* Ag1 B1 Ti1 in Cmcm, no. 63, -2.4% biaxial strain in the (100) plane: GGA-PBEsol density of states within about 0.2 eV of the Fermi energy 0.355 states/eV per atom, half-trace of the in-plane stress tensor (compression negative) -7.218 GPa
* Ca1 Ga3 La2 in P4/mmm, no. 123, -1.2% uniaxial strain along [001]: r²SCAN (remark: without LO-TO splitting) highest optical phonon frequency at Γ 183 cm^-1
* Al2TeSe4 in I4/m, -1% uniaxial strain along [110]: GGA-PBEsol static dielectric constant κ 17
* ordered SrSi₀.₅Ge₀.₅O₃ in P2₁, no. 4: rigid-ion Morse (force field) bulk modulus 29 GPa
* Al1 Co1 Fe1 Ti1 in F4̄3m, no. 216: PET-OMAD-S (machine-learned potential) bulk modulus 191 GPa
* TaNi6Sn in P4/mmm, -2% biaxial strain in the (110) plane: r²SCAN density of states within about 0.2 eV of the Fermi energy 0.534 states/eV per atom, E_strain 12.15 meV/atom, half-trace of the in-plane stress tensor (compression negative) -8.060 GPa
* AlB2As2Sb in P3m1: r²SCAN V/N 18 Å³ per atom
* ZrNb2CN2 in I4mm: PET-MAD-S 1.6 (machine-learned potential) ΔH_f -1.3 eV atom⁻¹